First-principles data

- the aqueous cleavage of the Ge-H bond of Ge(GeH3)3-H (a cluster model of germanium) by NH2O⁻, 3 further explicit waters, etchant at 1 mol/L, direct path with no adduct: r²SCAN-D4/SMD//B3LYP-D4 (remark: this method missed its lab check; the change with temperature is unreliable; ωB97M-V's barriers for Ge and SiGe are far above those from measured etch rates) lg(k/s⁻¹) per bond from Eyring theory at 80 °C and c(etchant) = 1 mol/L -5.0
- GaSb (F-43m, No. 216), Sb recoil, bonded to 4 Ga, 144-atom cell at 0 K, kicked about 3° off [110], 33° from pointing at a bonded neighbour, on a line that passes 0.2 Å from the Sb atom 4.3 Å ahead, one trajectory after a recoil of 15.7 eV: RPBE on r²SCAN geometries (remark: not checked against measurements) stored defect energy after relaxation 2.81 eV
- a-GaZnO (Ga:Zn = 5:1), O atom (bonded to 1 Ga and 2 Zn; 3.01 Å from the defect) at interstitial H (charge -1; as H on metal; nearest metals Ga at 1.6 Å, Zn at 2.0 Å, Ga at 3.1 Å, Zn at 3.1 Å and Zn at 3.2 Å): DFT (r2SCAN) (remark: not checked against measurements; a learned potential made the glass; usually not the lowest form at this charge; includes a lasting rearrangement of the glass; without the cell's charged background, about 0.2 eV higher per unit of positive charge; with the core hole its sign may differ) O 1s binding energy shift without final-state effects, relative to the O average in the defect-free film -0.55 eV, O 1s binding energy shift without final-state effects, relative to the same atom in the absence of the defect 0.01 eV
- bare wurtzite ZnO(10-10) surface, surface O atom (bonded to 2 Zn, and to W of the adsorbate; level with the adsorbate-free surface's top heavy atom) beside the adsorbed product of the step WF5* → WF4* + F* (earlier: WF6 dissociates at its bond to F), coverage 0.75 per nm²: r²SCAN ΔSCF on r²SCAN+rVV10 geometries (remark: its lab check passed, but had no case like this; the product may have lower forms; less sure, as electrons probably drifted into a level that the hole pulls down) O 1s core-level binding energy (CLBE, from the surface's pre-adsorption vacuum level, aligned to one measured peak) 536.53 eV, O 1s chemical shift referenced to the substrate's own O 1s line 1.06 eV, final-state term of ΔEB(O 1s) relative to the substrate peak 0.29 eV
- SiHCl3* scission to SiHCl2* + Cl* on Si-terminated PtSi (011) (axis convention b < a < c) precovered by 5.1 F nm⁻², 1.58 nm² cell: optB88-vdW//rev-vdW-DF2 (remark: the same calculation in rev-vdW-DF2 missed its lab check on clean surfaces' barriers; the surface itself rearranges; the layer rearranges into a higher form than its reference, and a lower one may exist) activation barrier for the back reaction starting from separately adsorbed products 1.64 eV
- amorphous InGaZnO4 with 6.9 OH/nm², band of the In-O stretch of O bonded to two Ga and In (mixed with the Ga-O stretch of O bonded to two Ga and In; skeletal bend at Ga bonded to five O; one mode per cell) at the reacting site before the step O-GaMe2* + H2O → O-GaMe(OH)* + CH4 (earlier: GaMe3 binds at O-H and loses Me as CH4), 1.2 nm² cell: r²SCAN+rVV10 (remark: one small patch, and a learned potential made the glass) avg. bond length (stretching bonds) 2.070 angstrom, Cartesian interatomic force constant along the bond 9.4 eV/Å², contrib. of named motion to band 26 %
- a single Nb adatom on bare TaC(100): r²SCAN+rVV10 (remark: this method missed its lab check on metal adatoms) E_ads (vs. isolated atom, negative = bound) -4.258 eV
- 4H-SiC (P63mc, No. 186), nearest-neighbor Sc_Si–C_i pair, on the quasi-cubic site of Si, net spin 0 μB at charge +1 and 1 μB at charge 0: hybrid DFT (HSE06) offset ΔQ of the potential energy curve minima for charge states +1 and 0 1.86 amu^½ Å, largest shift in atomic position between the relaxed +1 and 0 charge states 0.22 angstrom
- N(CH3)2* on Al-terminated D0₂₃ (tI16) ZrAl3(110): rev-vdW-DF2 closest N(ads)–Al(surf) contact 2.01 angstrom, C–H bond length in the adsorbate 1.10 angstrom, C–N bond length in the adsorbate 1.49 angstrom
- bare TiN(100), O atom (in C6H5CoO; bonded to C, and to Ti of the surface) of the adsorbed product of the step CoCp(CO)2 → Co(C5H5)(CO)* + CO*, coverage 0.86 per nm²: RPBE ΔSCF on r²SCAN+rVV10 geometries (remark: not checked against measurements; the product may have lower forms) ΔEB(O 1s) + Φ(adsorbate-free surface), relative to gaseous (C5H5)Co(CO)2, O bonded to C -4.11 eV
- H interstitial in amorphous In-Al-O (In:Al = 2:1): DD-PBE0 (remark: a learned potential made the glass; not checked against measurements; only 6 of 12 sites gave a value; in r2SCAN it would probably ionise first at most sites; a larger cell would probably lower r2SCAN's barrier at some sites) standard deviation over sites of the lowest single-hop barrier, charge -1, from H on metal to a hydroxyl 0.22 eV
- Ge atom inserted into amorphous Ta2O5, mean over cells' lowest sites: HSE06 on r²SCAN geometries (remark: not checked against measurements; a learned potential made the glass) transition level (2+/0) above Ev 4.05 eV